Sc2RuFe [P4/mmm]; PET-OMat-S (machine-learned potential); lowest q = 0 optical phonon frequency ν_opt (minus sign if imaginary): 136.6 cm-1
Sr2CuO4 (strontium copper oxide) [I4/mmm, no. 139], at 16 GPa; PET-MAD-S 1.6 (machine-learned potential); lowest q = 0 optical phonon frequency ν_opt (minus sign if imaginary): 151.6 cm-1
YAgS2 [P2/m]; DFT (PBEsol); lowest q = 0 optical phonon frequency ν_opt (minus sign if imaginary): 55.68 cm-1; direction-averaged optical dielectric constant: 7.408; zero-frequency electronic refractive index (directional average): 2.722
Li2ScYSe4 [P2/m]; PET-MAD-S 1.6 (machine-learned potential); lowest q = 0 optical phonon frequency ν_opt (minus sign if imaginary): 69.75 cm-1
Rh3PtGa2 [P2/m]; DFT (PBEsol); lowest q = 0 optical phonon frequency ν_opt (minus sign if imaginary): 64.61 cm-1
WCu5 intermetallic [C2/m, no. 12]; DFT (r2SCAN); lowest q = 0 optical phonon frequency ν_opt (minus sign if imaginary): 29.76 cm-1
solid hydrogen peroxide (HO); rVV10; lowest q = 0 optical phonon frequency ν_opt (minus sign if imaginary): 99.67 cm-1
TaPt2 intermetallic [I4/mmm, no. 139]; HISS+SOC; lowest q = 0 optical phonon frequency ν_opt (minus sign if imaginary): 120.7 cm-1
LaTaO4 (lanthanum tantalum oxide) [I41/a, no. 88], +3.6% biaxial strain in the (001) plane; DFT (r2SCAN); lowest q = 0 optical phonon frequency ν_opt (minus sign if imaginary): 84.78 cm-1
In2Ga2STe3 [P3m1]; rVV10; lowest q = 0 optical phonon frequency ν_opt (minus sign if imaginary): 16.96 cm-1
Hg2AlBiO6 (mercury aluminum bismuth oxide) [R3, no. 146]; DFT (r2SCAN); lowest q = 0 optical phonon frequency ν_opt (minus sign if imaginary): 56.77 cm-1
Mg6Hf2ZrIn3 intermetallic [C2/m, no. 12], at 4 GPa; DFT (r2SCAN); lowest q = 0 optical phonon frequency ν_opt (minus sign if imaginary): 81.29 cm-1
CdMg6S7 (cadmium magnesium sulfide) [R3m, no. 160]; DFT (PBEsol); lowest q = 0 optical phonon frequency ν_opt (minus sign if imaginary): 30.32 cm-1; direction-averaged optical dielectric constant: 4.399; zero-frequency electronic refractive index (directional average): 2.097; ne − no: -0.012
TiNbGaC (titanium niobium gallium carbide) [P-6m2, no. 187]; PET-OMat-S (machine-learned potential); lowest q = 0 optical phonon frequency ν_opt (minus sign if imaginary): 84.76 cm-1
TeO3 [P6322]; DFT (r2SCAN); lowest q = 0 optical phonon frequency ν_opt (minus sign if imaginary): 224.1 cm-1; κl,avg (300 K): 46.11 W m⁻¹ K⁻¹; lattice contribution to the thermal conductivity normal to the c axis at 300 K: 33.23 W m⁻¹ K⁻¹; c-axis phonon thermal conductivity κph at T = 300 K: 71.88 W m⁻¹ K⁻¹; isotopically pure lattice thermal conductivity κ_pure at 300 K, averaged over x, y and z: 48.08 W m⁻¹ K⁻¹
AlVO4 (aluminum vanadium oxide) [F-43m, no. 216], -2% biaxial strain in the (001) plane; DFT (r2SCAN); lowest q = 0 optical phonon frequency ν_opt (minus sign if imaginary): -73.52 cm-1
MoNi2Al intermetallic [P4/mmm, no. 123], +1.5% shear strain between [110] and [001]; DFT (PBEsol); lowest q = 0 optical phonon frequency ν_opt (minus sign if imaginary): 164.2 cm-1
NiAu3In2 intermetallic [P-3m1, no. 164]; DFT (LDA); lowest q = 0 optical phonon frequency ν_opt (minus sign if imaginary): 22.76 cm-1
Y2SiSe [R-3m, no. 166]; PET-OMAD-S (machine-learned potential); lowest q = 0 optical phonon frequency ν_opt (minus sign if imaginary): 137.2 cm-1
InGa3P3As [Amm2, no. 38], -1% uniaxial strain along [001]; hybrid DFT (HSE06); lowest q = 0 optical phonon frequency ν_opt (minus sign if imaginary): 63.27 cm-1
2H-WSe2; PET-OMat-S+D3(BJ) (machine-learned potential); lowest q = 0 optical phonon frequency ν_opt (minus sign if imaginary): 22.26 cm-1
Cs2Ga2As2O [C2/m, no. 12], +2.25% shear strain between [100] and [010]; DFT (PBEsol); lowest q = 0 optical phonon frequency ν_opt (minus sign if imaginary): 50.17 cm-1
Fe2NiSn intermetallic [F-43m, no. 216]; DFT (PBEsol); lowest q = 0 optical phonon frequency ν_opt (minus sign if imaginary): 181.9 cm-1
Ge2ScSbSe5 [R3m, no. 160]; r2SCAN+rVV10; lowest q = 0 optical phonon frequency ν_opt (minus sign if imaginary): 26.70 cm-1